DFT results

compound  space group  system  functional  result
Au2Al2Se3S  P1  -  DD-RSH-CAM  calculated energy gap 1.9 eV
rhombohedral Ga7P2As2Sb3  R3m, #160  in the unit cell of In7P2As2Sb3  r2SCAN  average nearest-neighbor distance 2.626 Å; mean distance between the gallium site and the 4 closest atoms 2.707 Å